Simulation summary

low-density amorphous InGaZnO4 (4.75 g/cm³), H atom (neighbours Ga at 1.65 Å (which has 3 O), Zn at 1.88 Å (3 O), Zn at 2.14 Å (3 O); nearest O at 2.78 and 2.82 Å) at an O vacancy holding one H (charge +1; as H on metal; the missing O was bonded to 1 Ga and 3 Zn; nearest metals Ga at 1.7 Å, Zn at 2.0 Å, Zn at 2.3 Å, Zn at 2.6 Å and Ga at 3.8 Å) | r2SCAN (remark: such values missed their lab check, which had only other elements; a learned potential made the glass) | electric quadrupole coupling constant C_Q of the ²H nucleus 0.057 MHz | EFG asymmetry parameter η 0.51
(101)-oriented α-cristobalite SiO2 capped with 4.9 Cl atoms per nm² of surface, (dimethylamino)trimethylsilane adsorbed, 1.63 nm² cell, gas at 10 Pa | transition-state theory on rev-vdW-DF2//r2SCAN+rVV10 (remark: not checked against measurements) | log10(θ) at adsorption-desorption equilibrium for the intact molecule, 250 °C, reactions ignored -9.5